Calculated properties

| formula | symmetry | case | method | remark | result |
|---|---|---|---|---|---|
| gas-phase reaction between SiH2Cl2 and atomic H yielding SiH2Cl and HCl by abstraction | - | - | transition-state theory with Eckart tunneling on PW6B95-D3(BJ)//ωB97X-D3(BJ) | part of the path wasn't followed, so the barrier may be higher | log10 of the rate constant in cm³ molecule⁻¹ s⁻¹ (100 °C, high-pressure limit) -16.6; log10 of the rate constant in cm³ molecule⁻¹ s⁻¹ (200 °C, high-pressure limit) -15.2; log10 of the rate constant in cm³ molecule⁻¹ s⁻¹ (300 °C, high-pressure limit) -14.4; log10 of the rate constant in cm³ molecule⁻¹ s⁻¹ (400 °C, high-pressure limit) -13.7 |
| one Mn atom on a perfect, vacancy-free 1H-MoTe2 ML sheet (freestanding) | - | - | rev-vdW-DF2 on r²SCAN+rVV10 geometries | the same calculation in r2SCAN+rVV10 missed its lab check | binding energy (at its deepest site, against the free atom, positive if bound) 2.87 eV; energy relative to the free atom (at the transition state for passing through) 0.08 eV |
| F-covered Si(100)-p(2×1) with all dimers doubly occupied (one F per dimer Si) | - | surface Si atom (bonded to 2 F and 2 Si; 1.5 Å below the adsorbate-free surface's top heavy atom) beside intact adsorbed MoO2Cl2, coverage 0.85 per nm² | PBEsol ΔSCF on r²SCAN+rVV10 geometries | its lab check passed, but had no case like this; a bond of the surface opens | core-level Si 2p3/2 binding energy (from the vacuum level of the adsorbate-free surface, calibrated to one measured line) 107.62 eV; core-level Si 2p3/2 binding-energy shift (relative to the substrate's own line) 1.98 eV |
| monoclinic hafnium oxide | P21/c, No. 14 | H interstitial defect, charge 0, spin 1/2, about C1 symmetry, nucleus: O with 3 Hf at 2.04 to 2.14 Å and 1 H at 2.20 Å, 2.2 Å from the atom with the most spin | r²SCAN on HSE06 geometries | this charge is never the stable one | net spin on the atom (in its Voronoi cell) 0.062 electrons |
| HZO | Pc, No. 7 | Hf-site Mg, polar orthorhombic phase, Hf and Zr in alternate (001) planes, charge -1, spin 1/2, about C1 symmetry | r²SCAN on HSE06 geometries | - | net spin on all the Hf atoms -0.01 electrons; net spin on all the Mg atoms -0.01 electrons; net spin on all the O atoms 1.03 electrons; net spin on all the Zr atoms -0.02 electrons |
| Pca2_1 HfO2:W with 6.25% W and 3.12% charge-compensating vacancies, both on the cation sublattice | - | stress-free, one quasi-random Hf29W2O64 cell, uniform polarization reversal with oxygen crossing the cation planes, through Pbcm | DFT (r2SCAN) | not checked against measurements | switching barrier 168.0 meV per formula unit; energy of the reversed state relative to the start, with the dopants left in place 2.5 meV per formula unit; spontaneous polarization (half the charge switched along c) 70.3 μC/cm² |
| H3PO4 + Si(OH)3(OGa(OH)2(H2O)) → Si(OH)3(OP(O)(OH)2) + Ga(OH)3(H2O) (aqueous phase) | - | undissociated molecules at 1 mol/L in pure water, no explicit solvent | PBE0-D3(BJ)/SMD//B3LYP-D4 | checked against only a few measurements | Gibbs energy of reaction at 25 °C 19.4 kJ/mol |
| Ru(CH2CHCH2)2* + O* -> Ru(CH2CHCH2)(CH2CCH2)* + OH* on Ru (0001) | - | - | r²SCAN+rVV10//rev-vdW-DF2 | the same calculation in rev-vdW-DF2 missed its lab check; the barrier may be far too high, as the path may not begin at the reactant's lowest pose | activation barrier from the separately adsorbed reactants 2.13 eV |
| C | Fd-3m | perfect 60° dislocation, Burgers vector 1/2⟨110⟩, line along ⟨110⟩, glide plane (111), core structure: glide set, with a 5/7 ring and its core atoms paired along the line, dipole array with cores 12 Å apart | dielectric-dependent r²SCAN hybrid on r²SCAN geometries | the same calculation in HSE06 missed its lab check | highest filled level above the bulk valence band (with a bulk gap of 5.59 eV) 0.05 eV; lowest empty level above the bulk valence band (with a bulk gap of 5.59 eV) 4.59 eV |
| chlorine incorporated in place of oxygen in an amorphous oxide of In, Ga and Zn in the atomic ratio 5:1:6 | - | at an O site originally bonded to Ga at 1.82 Å, In at 2.13 Å, In at 2.19 Å, Fermi level at the conduction band minimum, against ½Cl2 and ½O2 | hybrid DFT (HSE06) | a learned potential made the glass; not checked against measurements; one site in one model; in a larger cell the conduction band may take its electrons | formation energy (charge -1) 4.42 eV |
| freestanding (001)-oriented tetragonal ZrO2 (P42/nmc) thin film with a thickness of 2 cation layers | - | indexed on a 3.6 × 3.6 × 5.2 Å cell, with 2 H2O taken up on each face per 26 Å² cell | HSE06 on r²SCAN+rVV10 geometries | not checked against measurements; the film left that phase as it relaxed, and what it became depends on the search; sensitive to the arrangement of H; the k-mesh can miss a band edge | ionisation energy (mean of both faces) 6.54 eV; electron affinity (mean of both faces) 0.82 eV; theoretical band gap (counting any surface states) 5.71 eV |
| dissociation of adsorbed SiI2 into SiI* and I* on Si-terminated Mo3Si(110) | - | - | harmonic transition-state theory on rev-vdW-DF2 | this method missed its lab check on barriers; no saddle, and the path may rise further | log10 of the forward rate constant in s⁻¹ (200 °C) 12.0; log10 of the forward rate constant in s⁻¹ (300 °C) 12.0; log10 of the forward rate constant in s⁻¹ (400 °C) 12.1; log10 of the backward rate constant in s⁻¹ (300 °C, per site at unit coverages) 12.6; log10 of the reaction probability per collision from the gas (300 °C) 0.0 |
| stepped Mo(321) with one Mo atom at a depth of 4.0 Å replaced by Sn | - | - | RPBE on rescaled rev-vdW-DF2 geometries | the same calculation in rev-vdW-DF2 missed its lab check on pure metals | substitution energy (Sn taken from solid α-Sn, Mo returned to solid Mo) 0.82 eV |
| the gas-phase silylation SiH2Cl2 + SiH2Cl2 → SiH2ClSiHCl2 + HCl | - | - | ωB97X-D3(BJ) | - | Si-Si distance (new bond in the first product) 2.32 Å; Si-Si Mayer bond order (new bond in the first product) 0.91; Hirshfeld charge on the Si at the reaction site in the first product 0.25 e; H-Cl distance (new bond in the second product) 1.28 Å; H-Cl Mayer bond order (new bond in the second product) 0.99 |
| gas-phase dissociative electron attachment e⁻ + Rh(Me-amd)(C2H4)2 → Rh(C2H4)2 + Me-amd⁻ | - | Me-amd: N,N'-dimethylacetamidinato | r²SCAN-D4//ωB97X-D3(BJ) | not checked against measurements | thermochemical threshold energy at 0 K 1.72 eV |
| clean W(110) surface | - | reaction [C4H10O3P]H* + Hf(OtBu)4 → [C4H10O3P]Hf(OtBu)3* + tBuOH (Hf(OtBu)4 = tetrakis(tert-butoxo)hafnium) at a full inhibitor layer of butylphosphonic acid (bound by BuPO3H2 → PC4H10O3* + ½ H2; 5.4 per nm²), less one molecule per cell,, 1.48 nm² cell | optB88-vdW//r²SCAN+rVV10 | not checked against measurements; a higher saddle may lie on the way; an inhibitor lifts off the surface, over an unknown barrier; an unconfirmed saddle; the reference layer relaxed to a lower form | transition-state energy (relative to the separated reactants) -0.02 eV; activation barrier (from the adsorbed state) 1.12 eV |
| α-cristobalite SiO2(101) with 4.9 single silanols per nm² | - | Al atom (bonded to 3 C, and to O of the surface) of intact adsorbed Al(iBu)3, coverage 0.61 per nm² | HSE06 ΔSCF on r²SCAN+rVV10 geometries | not checked against measurements | core-level Al 2p3/2 binding-energy shift (relative to Al bonded to 3 C in gaseous Al(iBu)3) -1.06 eV |
| a-InGaZnO4 (low density, 5.24 g/cc) | - | Ga atom (bonded to 4 O; 3.33 Å from the defect) at interstitial H (charge +1; as a hydroxyl; nearest metals Ga at 2.4 Å, Zn at 2.4 Å, In at 3.1 Å, Ga at 3.3 Å and Ga at 3.3 Å) | DFT (r2SCAN) | not checked against measurements; a learned potential made the glass; without the cell's charged background, about 0.2 eV higher per unit of positive charge; with the core hole its sign may differ | initial-state Ga 1s binding-energy shift (relative to its element's mean in the defect-free film) -0.04 eV; initial-state Ga 1s binding-energy shift (relative to the same atom without the defect) -0.11 eV |
| amorphous oxide with a metal composition of In:Ga:Zn = 3:1:1 | - | O atom (bonded to 3 In and 1 Ga; 2.81 Å from the defect) at an O vacancy (charge 0; the missing O was bonded to 3 In and 1 Ga; nearest metals In at 1.7 Å, Ga at 1.7 Å, In at 2.6 Å, In at 2.8 Å and In at 3.5 Å) | HSE06 on r²SCAN geometries | such values missed their lab check; a learned potential made the glass | quadrupole coupling C_Q of ¹⁷O -2.97 MHz |
| scandium trialuminide | Pm-3m, No. 221 | Al-site Ni, rich limits set by the pure elements or spontaneous vacancies, ignoring other compounds | DFT (r2SCAN) | not checked against measurements | solution energy (Al-rich, Ni from bulk Ni) -0.21 eV; solution energy (Sc-rich, Ni from bulk Ni) -0.86 eV |
| SiCl4 + H2O → SiCl3OH + HCl protolysis transition state in the gas phase | - | singlet path | ωB97X-D3(BJ) | - | Si-Cl distance (breaking bond) 2.52 Å; Si-Cl Mayer bond order (breaking bond) 0.57; H-O distance (breaking bond) 1.10 Å; H-O Mayer bond order (breaking bond) 0.56; Si-O distance (forming bond) 1.76 Å; Si-O Mayer bond order (forming bond) 0.90 |
| TaSi2 | P6222 | P on Si's site at the stacking fault on (0001), with a shift of 1/6[2-1-10] | DFT (r2SCAN) | not checked against measurements | segregation energy (on the site nearest the fault plane, negative if bound) -0.125 eV; segregation energy (on the lowest site near the fault, negative if bound) -0.162 eV; change in the fault energy per 1% of sites (estimated for a dilute random solution) -7.0 mJ/m² |
| HfO2 (amorphous) contacted on both sides by Ti3AlC(001) | - | model's 3 Hf atoms bonded to five O in the amorphous HfO2 in a stack | PBEsol on r²SCAN geometries | atoms' shifts narrowly missed their lab check; one small model of the interface; the stack's own moments are left out; the shift's zero is unsure by a few tenths of an eV; the frozen core made Hf's shifts 21% too large in test molecules | mean initial-state Hf 4f binding-energy shift (relative to the mean line 3 to 5.5 Å from the metal in the amorphous HfO2) -0.02 eV; lowest initial-state Hf 4f binding-energy shift (relative to the mean line 3 to 5.5 Å from the metal in the amorphous HfO2) -0.14 eV; highest initial-state Hf 4f binding-energy shift (relative to the mean line 3 to 5.5 Å from the metal in the amorphous HfO2) 0.14 eV |
| gas-phase reaction SeFCl → SeCl + F | - | - | a collision-limit estimate on PBE0-D3(BJ) | not checked against measurements | log10 of an upper bound on the high-pressure rate constant in s⁻¹ (200 °C) -19.3; log10 of an upper bound on the high-pressure rate constant in s⁻¹ (300 °C) -13.2; log10 of an upper bound on the high-pressure rate constant in s⁻¹ (400 °C) -8.9 |